{"compound": "a-C-H (50 at.% H, balance C, density 1.738 g/cm³)", "method": "r²SCAN+rVV10", "remark": "a learned potential made the glass", "pressure [GPa]": 8.2}
{"compound": "a-Si₀.₇₇La₀.₂₃O₁.₈₈₅", "method": "r²SCAN+rVV10", "remark": "a learned potential made the glass", "density [g/cm³]": 3.33}
{"compound": "a-Ge₁₄Sb₉Se₆Te₇₁", "method": "r²SCAN with HSE06's shift", "remark": "a learned potential made the glass", "refractive index at 1550 nm": 4.503}
{"compound": "amorphous Si69Al31 oxide", "method": "r²SCAN+rVV10", "remark": "a learned potential made the glass; the cells have voids", "electronic dielectric constant": 2.26, "static dielectric constant": 4.77}
{"compound": "amorphous Ge10Te60Se30", "method": "r²SCAN+rVV10", "remark": "a learned potential made the glass", "harmonic heat capacity (500 K) [J/(g K)]": 0.229, "harmonic heat capacity (600 K) [J/(g K)]": 0.230}
{"compound": "amorphous Si52Al30B10Ba8 oxide", "method": "r²SCAN+rVV10", "remark": "a learned potential made the glass", "harmonic heat capacity (500 K) [J/(g K)]": 0.863, "harmonic heat capacity (600 K) [J/(g K)]": 0.917}
{"compound": "a-Ge₂₃Sb₁₈Se₄₁Si₁₈", "method": "r²SCAN+rVV10", "remark": "a learned potential made the glass", "harmonic heat capacity (100 K) [J/(g K)]": 0.209, "harmonic heat capacity (150 K) [J/(g K)]": 0.253, "harmonic heat capacity (200 K) [J/(g K)]": 0.279, "harmonic heat capacity (250 K) [J/(g K)]": 0.293, "harmonic heat capacity (300 K) [J/(g K)]": 0.303, "harmonic heat capacity (400 K) [J/(g K)]": 0.313}
{"compound": "B₃₁Ta₂₀Ti₄₉ amorphous alloy", "method": "r²SCAN", "remark": "a learned potential made the glass", "harmonic heat capacity (500 K) [J/(g K)]": 0.366, "harmonic heat capacity (600 K) [J/(g K)]": 0.374}
{"compound": "a-La₀.₆₁Si₀.₂₂Al₀.₁₁Zr₀.₀₆O₁.₆₄", "method": "r²SCAN+rVV10", "remark": "a learned potential made the glass; this method failed its lab check; its conductivities tend to be low", "Allen-Feldman thermal conductivity at 300 K [W/(m K)]": 0.682, "thermal diffusivity at 300 K [mm²/s]": 0.323}
{"compound": "a-Si₀.₅Ca₀.₄P₀.₁O₁.₆₅", "method": "r²SCAN+rVV10", "remark": "a learned potential made the glass", "mean Born charge (Ca) [e]": 2.37, "mean Born charge (O) [e]": -1.72, "mean Born charge (P) [e]": 3.30, "mean Born charge (Si) [e]": 3.12}
{"compound": "a-O₀.₅₇₁₄Al₀.₂₈₅₇Mg₀.₁₄₂₉", "system": "Y dopant on an Al site, averaged over sites, EF = E_VBM, μ_Y from hcp Y and μ_Al from fcc Al", "method": "r²SCAN", "remark": "the same calculation in HSE06 failed its lab check; a learned potential made the glass", "formation energy (charge +1) [eV]": -0.20, "formation energy (charge 0) [eV]": -0.18, "formation energy (charge -1) [eV]": 4.42}
{"compound": "a-Si₀.₈₄Zr₀.₁₆OxNy (N/(N+O) = 0.57)", "method": "r²SCAN+rVV10", "remark": "a learned potential made the glass", "Cahill-Pohl minimum thermal conductivity at 300 K [W/(m K)]": 1.3, "Cahill-Pohl minimum thermal conductivity at high temperature [W/(m K)]": 1.7, "longitudinal speed of sound [km/s]": 7.60, "transverse speed of sound [km/s]": 4.34}